Computed values

IrSi in Pnma, C migration by the interstitial mechanism, at the highest saddle for diffusion in three dimensions, C next to 3 Si and 1 Ir, host Si displaced off the lattice sites by r²SCAN => nearest C–Si separation 1.79 Å, nearest C–Ir separation 2.01 Å, C–vacancy distance (vacancy on the nearest ideal Si site) 1.09 Å, C jump distance 0.97 Å